Computed values

## La6 P2 S1 Te3 in C2/m, no. 12
r²SCAN+rVV10 results
stiffness coefficient c44: 71.4 GPa
stiffness coefficient c55: 33.1 GPa
stiffness coefficient c66: 26.4 GPa
stiffness coefficient c15: 20.6 GPa
stiffness coefficient c25: -12.9 GPa
stiffness coefficient c35: -10.7 GPa

## Ag3 Mg2 Zn1 in Cmmm, no. 65
r2SCAN results
principal EFG component Vzz at the Mg site: 0.17 ×10²¹ V/m²
asymmetry parameter of the electric field gradient at Mg: 0.56
magnitude of CQ(Mg): 0.842 MHz
highest NQR transition frequency for Mg: 0.239 MHz
principal EFG component Vzz at the Zn site: -1.20 ×10²¹ V/m²
asymmetry parameter of the electric field gradient at Zn: 0.02

## LaMn2CmO6 in Pmc21
r²SCAN+U results
total moment μ_tot: 1 μB per formula unit
net magnetization: 0.096 T

## Sr2Pd4Ga3Al in P-4m2
r2SCAN results
remark: metallic, and in good metals electrons carry most of the heat
κe (Wiedemann–Franz, 300 K): 25 W/m·K
bulk modulus divided by modulus of rigidity: 4.23
longitudinal speed of sound: 4.05 km/s
transverse acoustic velocity: 1.72 km/s
average sound speed v_avg: 1.94 km/s
characteristic Debye temperature Θ: 213 K
amorphous limit of the lattice thermal conductivity: 0.57 W/m·K

## Cu1 K1 Pu2 Te4 in Cmcm, no. 63
r²SCAN+rVV10 results
magnitude of CQ(Cu): 9.68 MHz
highest NQR transition frequency for Cu: 5.48 MHz

## As1 Ba2 Br1 in R-3m, no. 166
r²SCAN+rVV10 results
density-of-states mass of conduction electrons: 1.1 mₑ
conduction band effective density of states Nc at room temperature: 2.9e+19 cm⁻³
CB1–CB2 separation: 2.02 eV
hole effective mass mp*: 3.1 mₑ
density of states effective mass of holes: 9.6 mₑ
effective density of states in the valence band at room temperature: 7.4e+20 cm⁻³

## Ag1 Al3 Ca2 Zn4 in P-4m2, no. 115
r2SCAN results
lightness (L*): 80
colour parameter a*: 9
CIE b*: 4
CIELAB chroma C*: 10

## Cl3 Cs1 Na1 Rb1 in P2_1/m, no. 11
r²SCAN+rVV10 results
formation energy relative to the convex hull: 36 meV per atom
crystal binding energy relative to isolated atoms: 3.33 eV per atom
mass density: 2.96 g cm⁻³

## Sb8 Se9 in R-3m, no. 166
r²SCAN+rVV10 results
B0: 35 GPa

## Cs2 O12 U3 W1 in C2/m, no. 12
r²SCAN+U results
ΔEf: -2.98 eV per atom

## Bi2 O6 Ru1 in C2/m, no. 12
r2SCAN results
magnitude of the Ru spin magnetic moment with spin-orbit coupling: 0.63 μB

## Br2 Cl4 Gd1 Rb3 in C2, no. 5
r²SCAN+rVV10 results
effective density of states in the valence band at room temperature: 5.2e+20 cm⁻³
ΔE to next VB (same spin): 0.13 eV
energy separation between the spin-up and spin-down valence-band maxima: 0.03 eV

## Ba1 Ca2 In4 Sr1 in R-3m, no. 166
r2SCAN results
stiffness coefficient c11: 61.8 GPa
stiffness coefficient c12: 18.1 GPa
stiffness coefficient c13: 17.0 GPa
stiffness coefficient c33: 60.6 GPa
stiffness coefficient c44: 15.7 GPa
stiffness coefficient c14: -7.4 GPa

## Au4 Sn3 in I-43d, no. 220
r2SCAN results
calculated E_gap: 0.00 eV

## Ga1 Ni1 Zr1 in P-62m, no. 189
r2SCAN results
n(Zr 4d) per atom summed over filled states: 3.1
normalized first moment of the occupied Zr 4d projected density of states about EF: -2.47 eV
n(Ni 3d) per atom summed over filled states: 8.8
normalized first moment of the occupied Ni 3d projected density of states about EF: -2.38 eV
n(Ga 4s) per atom summed over filled states: 1.1
normalized first moment of the occupied Ga 4s projected density of states about EF: -7.05 eV

## Ag5 F2 in C2/m, no. 12
r2SCAN results
remark: elastically unstable
mass density: 8.76 g cm⁻³

## Ga1 Nb3 O24 P6 in R3, no. 146
r2SCAN results
n(Ga 4s) per atom summed over filled states: 0.5
VBM-referenced center of mass of the occupied Ga 4s partial DOS: -7.69 eV
n(Ga 4p) per atom summed over filled states: 0.8
VBM-referenced center of mass of the occupied Ga 4p partial DOS: -5.19 eV
n(Nb 4d) per atom summed over filled states: 2.5
VBM-referenced center of mass of the occupied Nb 4d partial DOS: -4.61 eV

## YRu2RhB in P4/mmm
r2SCAN results
real part of the relative permittivity at 633 nm: 4.9
ε2 at 633 nm: 13

## C14H8AgN3O3 in P-1, no. 2
r²SCAN+rVV10 results
bulk modulus divided by modulus of rigidity: 2.69
longitudinal speed of sound: 3.42 km/s
transverse acoustic velocity: 1.71 km/s
average sound speed v_avg: 1.91 km/s
characteristic Debye temperature Θ: 257 K
amorphous limit of the lattice thermal conductivity: 0.77 W/m·K

## LaRu2SnP in P4/nmm
r2SCAN results
width of the hyperbolic frequency range: 0.00 eV
mean imaginary part of the interband dielectric function from 800 to 2500 nm: 27

## RhCu6Au2 in Amm2
r2SCAN results
shortest Cu–Cu bond length: 2.37 Å
shortest Cu–Au bond length: 2.59 Å
shortest Rh–Cu bond length: 2.61 Å

## Al1 Mn1 Ni1 Pt1 in F-43m, no. 216
r2SCAN results
magnitude of the Mn spin magnetic moment with spin-orbit coupling: 3.84 μB
magnitude of the Ni spin magnetic moment with spin-orbit coupling: 0.58 μB
magnitude of the Pt spin magnetic moment with spin-orbit coupling: 0.26 μB
net spin moment with SOC: 4.68 μB per formula unit

## Ag1 Bi1 Mg1 in R3m, no. 160
r²SCAN+rVV10 results
real part of the relative permittivity at 633 nm: -0.27
ε2 at 633 nm: 25

## BaMg2Bi2 in P-3m1
r²SCAN+rVV10 results
formation energy relative to the convex hull: 0.0 meV per atom
crystal binding energy relative to isolated atoms: 2.98 eV per atom
mass density: 5.93 g cm⁻³
SOC-corrected formation energy: -0.767 eV per atom
experiment: density 5.95 g/cm³ (Al2CaSi2 type, X-ray density)

## Gd1 In3 Pd1 Pt2 Y2 in Amm2, no. 38
r2SCAN results
shortest Pd–In bond length: 2.75 Å
shortest Pt–In bond length: 2.89 Å
shortest Gd–Pt bond length: 3.01 Å
shortest Y–Pt bond length: 3.01 Å

## KMo(SO4)2 in P-3
r²SCAN+U results
ab-plane effective electron mass: 6.3 mₑ

## H7 I1 N2 in Pbcn, no. 60
r²SCAN+rVV10 results
ΔEf: -0.45 eV per atom

## Rh2Zn4GeSi in P-6m2
r2SCAN results
ε2^inter(0.5 eV): 25
ε2^inter(0.75 eV): 12
ε2^inter(1 eV): 8.6
ε2^inter(1.25 eV): 9.7
ε2^inter(1.5 eV): 13
ε2^inter(2 eV): 12

## Cr1 F6 Sn2 in P-1, no. 2
r²SCAN+U+rVV10 results
me* at 18° from c: 0.48 mₑ
me* at 19° from the (010) plane normal: 0.75 mₑ
effective electron mass at 2° to the a* axis: 1.2 mₑ

## triclinic NaTiSi2O6
r²SCAN+U shifted to the HSE06 gap results
refractive index extrapolated to infinite wavelength: 1.71
high-frequency dielectric constant: 2.94
refractive index n (λ = 589 nm): 1.74
birefringence Δn at long wavelengths: 0.038
optical birefringence at 589 nm: 0.042
Vd: 42

## In2AlP3 in I-4m2
r2SCAN results
ΔE(VB1–VB2): 0.00 eV

## Co1 Cu2 Sc4 Zn1 in R-3m, no. 166
r2SCAN results
mean atomic volume: 17.0 Å³/atom